compound; symmetry; theory; net magnetic moment μ [μB/atom]
orthorhombic CaCu2Ga; Pnma, #62; r2SCAN; 0.00
monoclinic O6Pd2Ti; C2/m, #12; r2SCAN; 0.00
orthorhombic N2Ti3; Pnma, #62; r2SCAN; 0.00
tetragonal Na4Ni2Si23; P42/mmc, #131; HSE06; 0.00
triclinic NiO3V; P-1, #2; r²SCAN+U; 0.00
triclinic Ca4O12RhV3; P-1, #2; r²SCAN+U; 0.00
tetragonal Cd4GaHg2Li; I4/mcm, #140; r2SCAN; 0.00
orthorhombic AsGa2Ir3Li3ScTa2; Imm2, #44; HSE06; 0.00
LiLuSn; F-43m; r2SCAN; 0.00
Ge3Se2; P-3m1; r²SCAN+rVV10; 0.00
rhombohedral Pd6Te; R-3m, #166; r2SCAN; 0.00
trigonal In2O4W; P-3m1, #164; r2SCAN; 0.00
cubic ordered Cd0.5Zn0.5Al2O4; F-43m, #216; r2SCAN; 0.00
zinc-blende GaN; -; HSE06; 0.00
perovskite-type BLaRh3; -; LDA; 0.00
triclinic Cu4O4PbSr; P-1, #2; r²SCAN+U; 0.00